Simulation summary

Au₂BaGa₂Sr [#164] was studied in r2SCAN, where its field gradient Vzz (Ba) equals -10.0 ×10²¹ V/m², its field gradient's asymmetry (Ba) equals 0.00, its quadrupole coupling size (Ba) equals 57.2 MHz, its highest NQR line (Ba) equals 28.6 MHz, its field gradient Vzz (Sr) equals -2.12 ×10²¹ V/m² and its field gradient's asymmetry (Sr) equals 0.00.
Nb₄O₁₂V [#1] was studied in r2SCAN+U, where its field gradient Vzz (V) equals 3.98 ×10²¹ V/m², its field gradient's asymmetry (V) equals 0.43, its quadrupole coupling size (V) equals 5.01 MHz and its highest NQR line (V) equals 1.05 MHz.
Within r2SCAN+U, A-site-ordered perovskite Cu₃Fe₄O₁₂Tm [#204] is found to have a field gradient Vzz (Tm) of 0.00 ×10²¹ V/m², a field gradient Vzz (Cu) of -12.7 ×10²¹ V/m², a field gradient's asymmetry (Cu) of 0.34, a quadrupole coupling size (Cu) of 67.5 MHz, a highest NQR line (Cu) of 34.4 MHz and a field gradient Vzz (Fe) of -1.20 ×10²¹ V/m².
PrCo2As2 [I4/mmm] was studied in r2SCAN, where its field gradient Vzz (Co) equals -3.00 ×10²¹ V/m², its field gradient's asymmetry (Co) equals 0.00, its quadrupole coupling size (Co) equals 30.5 MHz, its highest NQR line (Co) equals 6.53 MHz, its field gradient Vzz (As) equals 12.9 ×10²¹ V/m² and its field gradient's asymmetry (As) equals 0.00.